Relaxed structures from a DFT study of Ga on Si's site near the interface of SiO2 on Si3N4

They can include metastable forms and reference structures, such as a clean host or a free molecule. Learned potentials proposed many of the starting structures, and made any amorphous part.

A periodic cell (GaH22N162O150Si193, charge -1), relaxed in HSE06:
528
Lattice="11.3 11.3 0 -11.3 11.3 0 0.0291 0.0511 25.4063" pbc="T T T"
Si 1.044 7.982 -0.001
O 8.433 8.858 0.016
O -5.01 10.15 0.133
Si -4.435 8.634 0.235
O 6.332 10.177 0.155
Si 6.879 8.647 0.258
Si -8.081 9.734 0.306
Si 3.213 9.763 0.315
O -0.817 10.613 0.331
O 10.519 10.595 0.336
O -2.271 5.902 0.351
N 1.819 6.576 0.366
N -0.595 7.91 0.444
O -2.279 17.198 0.369
N 1.802 17.775 0.355
N -0.57 19.171 0.447
Si -1.662 2.248 0.699
Si -1.661 13.56 0.707
O 4.974 5.957 0.761
N -7.101 8.37 0.806
N 4.218 8.425 0.808
O 5.007 17.222 0.787
O -0.211 2.933 0.943
N 1.67 9.332 0.89
N 1.685 20.567 0.883
Si 1.154 1.994 1.04
O -0.212 14.261 0.954
N -7.521 11.146 1.089
N 3.788 11.178 1.1
Si 1.157 13.337 1.074
Si -5.214 16.129 1.072
Si 6.142 16.101 1.082
Si 3.468 3.816 1.216
N -2.99 3.099 1.302
Si -5.789 10.923 1.283
Si 5.516 10.925 1.295
N -2.994 14.405 1.291
Si 3.489 15.142 1.339
Si -1.271 6.63 1.399
Si -1.287 17.921 1.416
N -5.033 12.35 1.618
N 6.274 12.352 1.64
O -8.752 13.83 1.648
O 2.558 13.859 1.694
N -6.225 14.837 1.728
N 5.098 14.825 1.734
N -4.667 7.972 1.823
N 6.63 7.988 1.843
N -2.034 12.188 1.85
N 9.265 12.17 1.843
Si 1.551 6.157 1.931
Si -0.678 11.139 1.891
Si 10.626 11.133 1.896
N -0.082 5.529 2.001
N -0.088 16.819 2.012
Si 1.53 17.442 1.977
Si -3.528 12.914 2.078
Si 7.783 12.906 2.091
N 0.679 0.881 2.229
N 0.676 12.199 2.228
N 2.721 4.952 2.276
N 2.724 16.276 2.348
N -4.176 5.292 2.426
Si -6.261 8.425 2.368
Si 5.033 8.441 2.369
N -4.202 16.601 2.418
Si 1.311 9.212 2.579
Si 1.308 20.501 2.578
Si -5.791 13.485 2.707
Si 5.528 13.471 2.736
Si -3.249 3.905 2.805
N -6.092 10.063 2.798
N 5.21 10.078 2.816
Si -3.277 15.213 2.788
Si -3.894 6.932 2.945
N -2.143 7.115 2.895
H -1.02 9.067 2.946
N -0.314 9.791 2.868
Si -7.541 11.028 2.881
Si 3.762 11.039 2.889
Si -3.911 18.233 2.948
N -2.151 18.408 2.902
H -1.023 20.35 2.938
N -0.314 21.072 2.862
N 1.48 7.564 3.082
N 1.48 18.851 3.085
Si -0.3 4.629 3.443
N -4.231 13.866 3.407
N 7.086 13.865 3.424
H 3.622 6.909 3.458
N -8.911 10.187 3.514
N 2.389 10.205 3.521
Si -0.322 15.925 3.458
H 3.62 18.206 3.466
N -6.991 12.571 3.624
N 4.312 12.585 3.645
N 0.89 3.432 3.732
N -1.794 3.858 3.738
N -6.891 7.493 3.682
N 4.405 7.504 3.682
N 0.875 14.735 3.749
N -1.817 15.162 3.73
Si 0.715 1.706 3.821
Si 2.407 4.241 3.787
Si 0.709 13.004 3.836
Si 2.38 15.546 3.854
H -1.565 1.881 4.098
H -1.578 13.16 4.085
N -0.827 1.297 4.456
Si -1.636 6.718 4.525
N -0.833 12.599 4.462
Si -1.65 18.017 4.534
N -0.132 5.999 4.646
N -4.473 7.382 4.574
N 6.824 7.38 4.581
N -0.141 17.303 4.649
N 2.425 5.664 4.691
Si 1.353 6.918 4.702
N 2.412 16.972 4.738
Si 1.34 18.223 4.726
N -9.338 12.446 4.903
N 1.958 12.452 4.915
N 3.442 3.527 4.963
N 3.427 14.831 5.003
N -2.858 5.557 5.111
Si 5.239 7.209 5.147
Si -9.407 10.724 5.095
Si 1.894 10.725 5.1
Si -7.773 13.167 5.089
Si 3.524 13.168 5.11
N -2.864 16.855 5.12
Si -6.055 7.208 5.15
H -3.89 13.765 5.192
H 7.426 13.771 5.198
Si -2.274 15.317 5.446
Si -2.258 4.025 5.451
N 0.327 10.419 5.677
N 0.326 21.716 5.673
N -2.035 7.781 5.84
Si -1.016 11.612 5.782
Si 10.285 11.614 5.777
N -2.041 19.079 5.847
Si 3.304 4.983 5.926
Si -3.511 6.851 5.912
Si -3.521 18.149 5.92
N 4.862 5.668 6.011
N -3.243 14.009 5.953
N 8.07 14.018 5.96
Si 3.309 16.294 5.962
N 4.87 16.968 6.016
N 1.869 7.685 6.201
N -8.232 10.143 6.24
N 3.065 10.143 6.248
N 1.858 18.999 6.216
N -2.378 10.683 6.272
N 8.921 10.684 6.272
H -0.439 4.997 6.359
H -5.751 10.67 6.423
H 5.549 10.669 6.429
H -0.45 16.287 6.351
N -6.237 8.274 6.549
N 5.061 8.275 6.548
N -1.122 15.587 6.641
N -1.12 4.306 6.653
N -7.125 12.837 6.676
N 4.176 12.834 6.689
Si -7.945 8.525 6.793
Si 3.353 8.518 6.789
Si -2.006 9.084 6.886
Si -2.011 20.385 6.888
Si -7.025 11.135 6.965
Si 4.275 11.13 6.973
N -0.573 0.848 7.322
N -0.573 12.149 7.324
N 2.283 5.159 7.35
N -4.296 6.556 7.388
Si 0.354 10.639 7.381
N 2.286 16.471 7.376
Si -5.516 16.573 7.42
Si 5.796 16.573 7.424
N -4.304 17.855 7.395
Si 0.352 21.937 7.377
Si -3.834 13.79 7.542
Si 7.472 13.792 7.546
N -5.238 14.844 7.645
N 6.065 14.844 7.649
Si 1.838 6.783 7.725
N -3.608 9.162 7.732
N 7.689 9.164 7.732
Si -3.321 10.895 7.742
Si 7.978 10.896 7.741
Si 1.835 18.094 7.741
Si -4.973 8.135 7.84
Si 6.321 8.136 7.84
N -0.542 9.283 7.948
N -4.505 12.169 7.913
N 6.797 12.173 7.916
N -0.545 20.583 7.948
N -9.671 11.506 8.14
N 1.63 11.509 8.144
Si -6.623 13.846 8.077
Si 4.68 13.847 8.086
Si -1.043 3.795 8.24
Si -1.045 15.091 8.234
N 0.589 3.154 8.273
N 3.167 7.685 8.32
N 0.59 14.456 8.272
N 3.171 18.993 8.325
Si 0.533 1.492 8.409
Si 0.532 12.794 8.412
N -2.37 2.716 8.506
N -2.374 14.015 8.501
Si 1.963 4.063 8.616
Si 1.961 15.363 8.629
N -7.088 10.846 8.694
N 4.213 10.846 8.702
N 4.902 5.539 8.843
N 4.911 16.843 8.844
N 0.59 6.946 8.928
N -8.032 14.385 8.876
N 3.27 14.389 8.882
N 0.59 18.252 8.941
N -2.425 11.161 9.183
N 8.876 11.16 9.182
Si -5.639 11.671 9.227
Si 5.663 11.672 9.232
Si 0.244 8.597 9.289
Si 0.24 19.904 9.295
Si 4.3 7.013 9.432
Si -8.707 10.969 9.427
Si 2.593 10.968 9.43
Si 4.304 18.315 9.434
N -5.677 8.146 9.457
N 5.618 8.146 9.456
N -1.074 4.86 9.585
Si -1.892 12.758 9.573
Si 9.411 12.755 9.574
N -1.075 16.159 9.578
H -6.019 16.283 9.599
H 5.283 16.284 9.601
N -6.205 13.158 9.701
N 5.095 13.159 9.708
N 1.694 9.545 9.859
N 1.691 20.848 9.861
N -0.21 1.263 9.968
N -0.213 12.567 9.97
H -1.912 4.815 10.144
H -1.931 16.148 10.111
N 1.718 4.834 10.15
Si 0.254 5.74 10.192
N 1.71 16.13 10.162
Si 0.249 17.04 10.196
N 6.468 10.648 10.293
N -4.835 10.651 10.292
Si -7.736 13.594 10.408
Si 3.564 13.594 10.412
Si -3.25 11.181 10.671
Si 8.053 11.179 10.671
N -8.891 12.291 10.664
N 2.407 12.292 10.667
Si -5.425 9.138 10.834
Si 5.873 9.136 10.833
N -0.391 8.674 10.882
N -0.393 19.979 10.888
N 3.871 6.489 11.028
H -2.497 7.033 11.037
N -2.858 12.877 10.972
N 8.445 12.873 10.972
N 3.869 17.789 11.027
H -2.496 18.335 11.031
Si 2.933 5.019 11.34
Si 2.93 16.32 11.345
Si 0.654 0.855 11.366
Si 0.651 12.156 11.367
Si 1.176 9.206 11.454
Si 1.176 20.509 11.457
N -7.634 14.771 11.707
N 3.666 14.772 11.71
N -0.124 6.248 11.831
Si -1.321 7.532 11.761
N -0.128 17.55 11.834
Si -1.324 18.834 11.763
O -4.243 8.745 11.912
O 7.055 8.74 11.911
N -6.819 9.164 11.906
N 4.479 9.164 11.905
N -2.592 10.759 12.226
N 8.709 10.755 12.226
Si -7.53 7.632 12.309
Si 3.77 7.631 12.309
N -10.347 10.672 12.268
N 0.948 10.67 12.266
N 2.044 8.012 12.391
N 2.044 19.314 12.392
Si -2.217 12.471 12.483
Si 9.086 12.467 12.483
N -0.509 1.588 12.592
N -0.512 12.889 12.593
O 2.239 5.415 12.769
O 2.239 16.718 12.774
Si 1.16 6.613 12.924
O -5.705 16.028 12.948
O 5.599 16.032 12.939
Si 1.158 17.916 12.927
Si -3.854 9.935 12.993
Si 7.444 9.931 12.991
N -5.205 11.056 13.025
N 6.094 11.055 13.023
N -1.686 8.159 13.314
Si -6.677 10.233 13.306
Si 4.619 10.233 13.302
Si -6.786 14.825 13.257
Si 4.521 14.827 13.254
N -1.695 19.456 13.314
H -1.114 8.971 13.518
O -8.026 11.11 13.507
O 3.27 11.112 13.503
H -1.127 20.27 13.519
O -5.9 13.531 13.591
O 5.406 13.533 13.584
N -6.64 7.049 13.747
N 4.656 7.049 13.75
O -3.263 12.943 13.658
O 8.038 12.94 13.656
Si -9.587 10.742 13.786
Si 1.709 10.739 13.784
Si -5.288 5.958 13.91
O -3.843 6.749 13.882
Si -4.79 12.441 13.947
Si 6.511 12.44 13.942
Si -5.299 17.253 13.924
O -3.849 18.038 13.898
Si 0.114 1.876 14.134
Si 0.114 13.176 14.135
O 1.156 3.097 14.226
O 1.167 14.389 14.215
O 0.844 6.882 14.503
Si -2.885 7.935 14.514
O 0.842 18.187 14.505
Si -2.892 19.231 14.517
O 3.581 3.719 14.614
N -3.724 9.438 14.643
N 7.571 9.434 14.64
O -10.349 11.873 14.609
O 0.943 11.868 14.609
O 3.591 15.017 14.614
O 1.516 9.424 14.669
O 1.517 20.727 14.672
N -6.441 9.541 14.89
N 4.853 9.543 14.885
O -1.062 2.111 15.193
Si -6.776 7.915 15.237
Si 4.52 7.918 15.238
O -1.054 13.428 15.199
O -5.092 5.161 15.318
O -5.121 16.458 15.336
Si 2.23 3.291 15.439
Si 2.237 14.586 15.43
Si 1.533 8.021 15.451
O -4.898 11.826 15.459
O 6.399 11.827 15.455
Si 1.535 19.323 15.452
Si -5.007 10.189 15.625
Si 6.287 10.189 15.618
O 3.052 7.631 15.823
O 3.054 18.93 15.82
O -2.188 7.749 15.956
O -2.185 19.052 15.955
O -5.665 7.393 16.324
O 5.633 7.4 16.325
O -8.892 13.176 16.264
O 2.404 13.172 16.259
O 1.533 4.371 16.479
O 1.543 15.676 16.463
Si -4.964 5.965 16.71
Si -4.977 17.269 16.724
Si -1.065 1.971 16.795
O -0.792 5.798 16.847
Si -1.059 13.278 16.801
O -0.798 17.086 16.832
O 0.823 8.237 16.874
O 0.828 19.538 16.877
Si -1.999 6.791 17.243
O -5.144 9.966 17.236
O 6.148 9.963 17.226
O 8.746 12.836 17.166
O -2.557 12.876 17.173
Si -2.001 18.084 17.234
O 0.083 0.957 17.28
O -3.477 6.1 17.338
O 0.077 12.243 17.274
O -3.478 17.396 17.326
Si 0.206 4.661 17.418
Si -9.612 12.192 17.391
Si 1.683 12.182 17.385
Si 0.219 15.966 17.402
O -0.73 3.362 17.498
O -9.338 10.57 17.494
O 1.967 10.562 17.498
O -0.694 14.655 17.517
O 5.473 16.415 17.735
O -5.831 16.447 17.777
Si 1.221 9.231 18.108
Si 1.216 20.544 18.104
O -6.632 14.094 18.37
O 4.676 14.089 18.383
Si -5.461 10.771 18.616
Si 5.828 10.759 18.608
Si -3.34 13.106 18.557
Si 7.968 13.073 18.551
O 7.271 14.536 18.59
O -4.048 14.56 18.611
O -1.645 7.514 18.661
O -0.203 9.685 18.734
O -4.459 12 18.699
O 6.825 11.991 18.696
O 2.259 12.86 18.741
Si 5.8 15.202 18.735
O -1.641 18.801 18.653
O -0.21 20.98 18.74
O -6.913 11.465 18.761
O 4.376 11.457 18.755
O -9.035 12.857 18.751
Si -5.528 15.215 18.763
O 0.561 5.061 18.923
O 0.586 16.387 18.901
Si -7.47 12.943 19.147
Si 3.825 12.934 19.138
O 2.082 8.356 19.193
O 2.095 19.69 19.191
Si -1.333 20.133 19.549
Si -1.318 8.844 19.556
O -2.265 12.818 19.716
O 9.038 12.77 19.709
O -2.736 9.575 19.776
O 8.547 9.56 19.762
O -5.257 9.837 19.929
O 6.023 9.812 19.91
O -5.624 15.891 20.212
O 5.738 15.926 20.168
O 3.837 17.866 20.222
O 3.813 6.545 20.289
Si 0.732 4.927 20.528
Si 2.475 7.453 20.512
Si 0.736 16.264 20.503
Si 2.502 18.768 20.484
O 1.865 3.792 20.705
O -7.354 13.408 20.683
O 3.919 13.399 20.679
O 1.844 15.108 20.723
Si 7.352 9.814 20.844
O 1.286 6.412 20.944
Si -3.925 9.836 20.86
O 1.312 17.734 20.921
O -0.691 8.756 21.06
Si 4.842 16.909 21.085
O -0.717 20.03 21.058
Si 4.808 5.581 21.157
Si -2.337 12.293 21.245
Si 8.928 12.27 21.246
O -0.643 4.464 21.303
O -0.645 15.837 21.292
Si 3.111 3.196 21.549
O -3.634 11.32 21.495
O 7.624 11.301 21.477
Si 3.133 14.536 21.513
O 10.188 11.329 21.61
O -1.061 11.371 21.582
O 2.819 8.485 21.714
O 2.862 19.759 21.722
O 3.959 4.501 22.033
O -5.499 6.523 21.979
O 5.828 6.482 21.998
O -4.027 8.694 22.003
O 7.258 8.681 21.989
O -2.338 13.704 22.044
O 8.882 13.691 22.02
O 3.998 15.832 21.959
Si -0.46 9.978 22.14
Si -0.489 21.243 22.146
O 1.111 10.304 22.368
O 1.09 21.55 22.364
Si -1.267 3.468 22.47
Si -1.262 14.85 22.47
O -8.72 13.631 22.773
O 2.656 13.76 22.82
O -0.105 2.46 22.946
Si -4.476 7.386 22.877
Si 6.814 7.389 22.895
Si -9.13 9.21 22.967
Si 2.169 9.235 22.981
O -0.015 13.988 23.006
O -3.204 6.46 23.274
O -3.19 17.788 23.288
O -1.196 9.511 23.494
O -1.18 20.748 23.515
Si 1.313 2.796 23.652
O -1.971 4.28 23.694
O 1.227 4.413 23.703
Si 1.406 14.243 23.69
O -1.976 15.625 23.698
O 1.216 8.221 23.806
O 1.457 15.921 23.755
O 1.272 19.444 23.801
O 3.748 6.746 23.895
O 3.677 17.842 24.012
O -8.094 9.831 24.06
O 3.199 9.876 24.069
Si -2.945 5.339 24.434
Ga 2.498 5.498 24.407
N -5.185 7.783 24.387
N 6.156 7.81 24.412
Si -2.972 16.665 24.448
Si 2.542 16.805 24.592
H -1.744 13.12 24.743
H 9.52 13.103 24.742
O 1.425 1.741 24.895
O 1.506 13.198 24.922
O -4.364 4.759 25.024
O -4.379 16.076 25.029
O 3.433 4.079 25.068
Si -6.589 7.165 25.133
Si 4.69 7.214 25.1
Si -1.35 9.293 25.085
Si -1.332 20.576 25.111
O 3.353 15.539 25.197
O -2.872 8.907 25.331
Si 1.08 19.292 25.393
